With HSE06+D3, we obtain for an atomically thin sheet of Sc1 Se2 (P-1) (1 layer) an electron effective mass m* of 0.82 m_e.
With PET-OMat-S (machine-learned potential), we obtain for Cr2 Hf1 N4 V1 (R3m) a formation energy per atom of -0.91 eV atom⁻¹.
With r²SCAN, we obtain for Cd substituting for In (site 1 of 2) in AuCuIn2Te4 (I-4) (25% Cd) a lattice parameter a of 6.315 Å, a lattice constant c of 12.66 Å, a mean dopant–neighbour distance over the 4 closest atoms of 2.827 Å and a volume change per atom of -0.725 %.
With r²SCAN, we obtain for Pb2SnSe2Te (P-3m1) a lattice parameter a of 4.415 Å and a lattice constant c of 10.83 Å.
Calculations on Ti substituting for Al (site 3 of 7) in GaAl7Sb8 (P3m1) (1 in 21) with LDA (remark: doubtful: it includes the strain energy of another functional's geometry) yield a substitution energy E<sub>sub</sub> of 1.36 eV.
Calculations on FeNi2 (P-62m) with PBEsol yield a DOS within ~0.4 eV of E<sub>F</sub> of 1.010 states/eV per atom, a spin polarization near the Fermi level of -37.84 % and a largest local magnetic moment (spin contribution) of 2.652 μ_B.
With r²SCAN, we obtain for Pb substituting for Ti in Ti2AlN (P63/mmc) (2.78% Pb) a lattice parameter a of 2.983 Å, a lattice constant c of 13.73 Å, a mean dopant–neighbour distance over the 3 closest atoms of 2.661 Å and a volume change per atom of 1.295 %.
Calculations on a neutral Ba vacancy (20-fold site) in Ba3Pt7Sn2 (C2/m) (36-atom cell, from the pure elements) with PBEsol yield a formation energy E<sub>f</sub> of 1.76 eV.
Calculations on a neutral native La interstitial (La<sub>i</sub>) in Cl2 H1 La1 (R3m) (28-atom cell) with r2SCAN+D3(BJ)-ATM yield a cell spin magnetic moment of 3 μ_B and a largest local magnetic moment (spin contribution) of 0.466 μ_B.
With r²SCAN, we obtain for Ge substituting for In in InBi (P4/nmm) (1 in 16) (remark: doubtful: it includes the strain energy of another functional's geometry) a substitution energy E<sub>sub</sub> of 0.64 eV.
Calculations on Al3 Co1 Cu1 Rh1 (Amm2) with MS-B86bl yield a DOS within ~0.2 eV of E<sub>F</sub> of 0.507 states/eV per atom.
With r²SCAN, we obtain for a neutral Mo-site vacancy (V<sub>Mo</sub>) in a sheet of Mo1 Nb1 Se4 (36-atom cell) a thickness d from the bottommost to the topmost atom of 3.666 Å, an average nearest-neighbor outward relaxation at the defect site of 0.018 Å and a max. displacement of host atoms of 0.259 Å.